compound  space group  theory  remark  E_mix (ref. SiO2 and GeO2, both P6322) [meV/atom]
SiGe3O8  P3, trigonal  DFT-PBE  doubtful: the cell and its end members may not have kept one structure  6.928
SiGeO4  P63, hexagonal  DFT-PBE  doubtful: the cell and its end members may not have kept one structure  12.19